Computed values

Within r2SCAN+U, hexagonal Mn₃CrO₈ in P6₃mc is found to have a mean on site force constant (Mn) of 451 N/m, a mean on site force constant (Cr) of 344 N/m and a mean on site force constant (O) of 240 N/m.
cubic ordered Sr₀.₂₅Ca₀.₇₅O in Pm3̄m was studied in r2SCAN, where its mean on site force constant (Sr) equals 188 N/m, its mean on site force constant (Ca) equals 125 N/m and its mean on site force constant (O) equals 110 N/m.
Within r2SCAN, hexagonal InGaS₃ in P6₁ is found to have a mean on site force constant (In) of 138 N/m, a mean on site force constant (Ga) of 188 N/m and a mean on site force constant (S) of 136 N/m.
Within r2SCAN+rVV10, monoclinic ordered Ba₃Sb₀.₅P₁.₅ in P2₁/m is found to have a mean on site force constant (Ba) of 59 N/m, a mean on site force constant (Sb) of 54 N/m and a mean on site force constant (P) of 63 N/m.
Within r2SCAN, diopside (CaMgSi2O6) in C2/c is found to have a mean on site force constant (Ca) of 135 N/m, a mean on site force constant (Mg) of 179 N/m, a mean on site force constant (Si) of 738 N/m and a mean on site force constant (O) of 325 N/m.
stannite Cu₂HgSnSe₄ was studied in r2SCAN, where its mean on site force constant (Cu) equals 58 N/m, its mean on site force constant (Hg) equals 62 N/m, its mean on site force constant (Sn) equals 165 N/m and its mean on site force constant (Se) equals 119 N/m.
monoclinic SnN₂S₂ in C2/m was studied in r2SCAN+rVV10, where its mean on site force constant (Sn) equals 199 N/m, its mean on site force constant (N) equals 798 N/m and its mean on site force constant (S) equals 126 N/m.
Within r2SCAN, monoclinic ordered Cd₀.₅Zn₀.₅S in Cm is found to have a mean on site force constant (Cd) of 101 N/m, a mean on site force constant (Zn) of 103 N/m and a mean on site force constant (S) of 139 N/m.
Within r2SCAN, orthorhombic BaAg₂VS₄ in I222 is found to have a mean on site force constant (Ag) of 54 N/m, a mean on site force constant (Ba) of 52 N/m, a mean on site force constant (V) of 263 N/m and a mean on site force constant (S) of 104 N/m.
Within r2SCAN+U, rock-salt manganese monoxide is found to have a mean on site force constant (Mn) of 128 N/m and a mean on site force constant (O) of 121 N/m.
monoclinic Sr₃Ga₂N₄ in C2/c was studied in r2SCAN, where its mean on site force constant (Sr) equals 112 N/m, its mean on site force constant (Ga) equals 249 N/m and its mean on site force constant (N) equals 161 N/m.
Within r2SCAN+rVV10, cubic Pb₇SnTe₈ in Fm3̄m is found to have a mean on site force constant (Pb) of 42 N/m, a mean on site force constant (Sn) of 35 N/m and a mean on site force constant (Te) of 56 N/m.
cubic Gd₃Sc₅O₁₂ in Ia3̄d was studied in r2SCAN, where its mean on site force constant (Gd) equals 174 N/m, its mean on site force constant (Sc) equals 324 N/m and its mean on site force constant (O) equals 180 N/m.
Within r2SCAN, hexagonal vanadium digermanide in P6₂22 is found to have a mean on site force constant (V) of 164 N/m and a mean on site force constant (Ge) of 145 N/m.
Within r2SCAN, Ti(PO4)F in C2/c is found to have a mean on site force constant (Ti) of 395 N/m, a mean on site force constant (P) of 963 N/m, a mean on site force constant (O) of 352 N/m and a mean on site force constant (F) of 130 N/m.
tetragonal CoGaGe in P4/nmm was studied in r2SCAN, where its mean on site force constant (Co) equals 140 N/m, its mean on site force constant (Ga) equals 126 N/m and its mean on site force constant (Ge) equals 152 N/m.
Within r2SCAN+rVV10, monoclinic palladium diselenide in P2₁/c is found to have a mean on site force constant (Pd) of 170 N/m and a mean on site force constant (Se) of 153 N/m.
Within r2SCAN, hexagonal vanadium monoselenide in P6₃/mmc is found to have a mean on site force constant (V) of 117 N/m and a mean on site force constant (Se) of 141 N/m.
Within r2SCAN, Co(IO3)2 in P21 is found to have a mean on site force constant (Co) of 162 N/m, a mean on site force constant (I) of 580 N/m and a mean on site force constant (O) of 205 N/m.
Within r2SCAN+rVV10, monoclinic Rb₂SnSbH in P2₁/m is found to have a mean on site force constant (Rb) of 26 N/m, a mean on site force constant (Sn) of 118 N/m, a mean on site force constant (Sb) of 77 N/m and a mean on site force constant (H) of 53 N/m.
Within r2SCAN, rhombohedral Ba₂BiTaO₆ in R3̄ is found to have a mean on site force constant (Ba) of 87 N/m, a mean on site force constant (Bi) of 186 N/m, a mean on site force constant (Ta) of 428 N/m and a mean on site force constant (O) of 138 N/m.
Within r2SCAN+rVV10, monoclinic LaAgTe₂ in P2₁/c is found to have a mean on site force constant (Ag) of 54 N/m, a mean on site force constant (La) of 81 N/m and a mean on site force constant (Te) of 87 N/m.
cubic ZrTi₃N in Pm3̄m was studied in r2SCAN, where its mean on site force constant (Zr) equals 154 N/m, its mean on site force constant (Ti) equals 140 N/m and its mean on site force constant (N) equals 197 N/m.
tetragonal Ba₂HfMoO₆ in I4/mmm was studied in r2SCAN+U, where its mean on site force constant (Ba) equals 103 N/m, its mean on site force constant (Hf) equals 361 N/m, its mean on site force constant (Mo) equals 422 N/m and its mean on site force constant (O) equals 171 N/m.
Within r2SCAN+U, triclinic BiMnO(PO₄) in P1̄ is found to have a mean on site force constant (Bi) of 229 N/m, a mean on site force constant (Mn) of 134 N/m, a mean on site force constant (P) of 961 N/m and a mean on site force constant (O) of 285 N/m.
monoclinic Ba(O₂)₃ in C2/c was studied in r2SCAN, where its mean on site force constant (Ba) equals 84 N/m and its mean on site force constant (O) equals 274 N/m.
YAgSeS in P21 was studied in r2SCAN, where its mean on site force constant (Ag) equals 44 N/m, its mean on site force constant (Y) equals 107 N/m, its mean on site force constant (Se) equals 102 N/m and its mean on site force constant (S) equals 98 N/m.
rhombohedral ScIn₂AlO₆ in R3 was studied in r2SCAN, where its mean on site force constant (Sc) equals 265 N/m, its mean on site force constant (In) equals 269 N/m, its mean on site force constant (Al) equals 262 N/m and its mean on site force constant (O) equals 209 N/m.
monoclinic Lu₂WO₆ in P2/c was studied in r2SCAN, where its mean on site force constant (Lu) equals 232 N/m, its mean on site force constant (W) equals 683 N/m and its mean on site force constant (O) equals 233 N/m.
rhombohedral BaNiCr₂O₈ in R3̄ was studied in r2SCAN+U, where its mean on site force constant (Ba) equals 65 N/m, its mean on site force constant (Ni) equals 177 N/m, its mean on site force constant (Cr) equals 995 N/m and its mean on site force constant (O) equals 269 N/m.
orthorhombic C₄H₄CuN₄O₆ in Pmna was studied in r2SCAN+rVV10, where its mean on site force constant (Cu) equals 229 N/m, its mean on site force constant (C) equals 831 N/m, its mean on site force constant (O) equals 376 N/m, its mean on site force constant (N) equals 799 N/m and its mean on site force constant (H) equals 234 N/m.
triclinic K₄PbO₄ in P1̄ was studied in r2SCAN, where its mean on site force constant (K) equals 45 N/m, its mean on site force constant (Pb) equals 360 N/m and its mean on site force constant (O) equals 115 N/m.